Within r2SCAN+U, WAs2O7 (C2) is found to have a density of 5.21 g/cm³ and an energy above competing phases of 66 meV/atom. Within r2SCAN+rVV10, orthorhombic Ag2SnTeSe2 (Cmc21, #36) is found to have a density of 5.88 g/cm³, an energy above competing phases of 61 meV/atom and a cohesive energy of 3.15 eV/atom. orthorhombic WCoB3 (Cmcm, #63) was studied in DFT (r2SCAN), where its density equals 10.98 g/cm³, its energy above competing phases equals 132 meV/atom, its cohesive energy equals 6.46 eV/atom and its states at Fermi level equals 0.30 per eV per atom. gahnite (zinc aluminate) was studied in r2SCAN+rVV10, where its density equals 4.65 g/cm³, its energy above competing phases equals -66 meV/atom and its cohesive energy equals 5.88 eV/atom. Experimentally, it has a density of 4.55 g/cm³ (gahnite, given as specific gravity). Zr7Sn2N6 (P-3m1) was studied in DFT (r2SCAN), where its density equals 7.45 g/cm³, its cohesive energy equals 6.59 eV/atom and its states at Fermi level equals 0.333 per eV per atom. Within DFT (r2SCAN), orthorhombic W2NiB2 (Immm, #71) is found to have a density of 14.54 g/cm³, an energy above competing phases of -36 meV/atom, a cohesive energy of 7.05 eV/atom and a states at Fermi level of 0.29 per eV per atom. Within r2SCAN+rVV10, orthorhombic germanium monosulfide is found to have a density of 4.12 g/cm³, an energy above competing phases of 20 meV/atom and a cohesive energy of 3.85 eV/atom. In the lab, it shows a density of 4.24 g/cm³ (orthorhombic, single crystal, calculated from X-ray cell) and a cohesive energy of 3.71 eV per atom (heats of formation). Within DFT (r2SCAN), copper molybdate-III is found to have a density of 5.56 g/cm³, an energy above competing phases of -7 meV/atom and a cohesive energy of 5.13 eV/atom. tetragonal N2O3 (dinitrogen trioxide) (P-421m, #113) was studied in r2SCAN+rVV10, where its density equals 1.39 g/cm³, its energy above competing phases equals 297 meV/atom and its cohesive energy equals 3.54 eV/atom. Measurements on N2O3 (solid) find a density of 1.782 g/cm³ (78 K). double perovskite strontium aluminum tantalate was studied in DFT (r2SCAN), where its density equals 6.74 g/cm³, its energy above competing phases equals -55 meV/atom and its cohesive energy equals 6.59 eV/atom. tetragonal BaCu2O4 (P4/mnc, #128) was studied in DFT (r2SCAN), where its density equals 4.94 g/cm³, its energy above competing phases equals 57 meV/atom and its cohesive energy equals 4.42 eV/atom. rhombohedral SrLaHf2N4 (R-3m, #166) was studied in DFT (r2SCAN), where its density equals 9.29 g/cm³, its cohesive energy equals 6.39 eV/atom and its states at Fermi level equals 0.142 per eV per atom.